Calculated properties

When an antiparallel bilayer of H-WTe2 on PtS2 in AbC CbC stacking (sites lettered from the bottom, anions in capitals, strained to a common lattice) is calculated with HSE06-D3(BJ) on r2SCAN+rVV10 geometries (remark: not checked against measurements; sensitive to the layer spacing, which this method didn't relax), the energy relative to AbC AcA stacking is 202.75 meV per unit cell.